Within rev-vdW-DF2, the band of the Si-O stretch of OH bonded to Si (the lower in wavenumber of 2 such; one mode per cell) at the reacting site before the step O-Mo(NMe2)3* → O-MoH(NMe2)2* + MeN=CH2 (earlier: Mo(NMe2)4 binds at O-H and loses NMe2 as HNMe2) on α-cristobalite SiO2(101) with 4.9 single silanols per nm² (1.6 nm² cell) (remark: such values missed their lab check in r2SCAN+rVV10) is found to have a harmonic frequency of 878 cm^-1.
Within PBEsol, the band of the symmetric Hf-O stretch of OH bonded to two Hf (mixed with the bend of OH bonded to two Hf; Hf-O stretch of OH bonded to two Hf; 2 modes per cell) at the reacting site after the step O-H* + HfBr4 → O-HfBr3* + HBr on hydroxylated (-111)-oriented monoclinic HfO2 surface with 2.3 × 10¹⁴ terminal and 2.3 × 10¹⁴ bridging OH per cm² (slab model with a cell area of 1.3 nm²) (remark: such values missed their lab check in r2SCAN+rVV10; the product may have lower forms; less sure, as it couples to atoms that were held) is found to have an intensity-weighted ⟨ν̃_harm⟩ of 480 cm^-1.